magnesium indium aluminum selenide MgInAlSe4 (#82), +1.5% biaxial strain in the (110) plane, other dimensions held by PBEsol => wavenumber of the lowest-lying optical phonon at the Brillouin zone centre (negative if imaginary) 65.99 cm⁻¹, mean clamped-ion dielectric constant 6.122, n∞ (orientational average) 2.474
Si3H12GaN (#160) by r2SCAN+D3(BJ) (remark: doubtful: two programs disagree under rVV10) => wavenumber of the lowest-lying optical phonon at the Brillouin zone centre (negative if imaginary) -124.1 cm⁻¹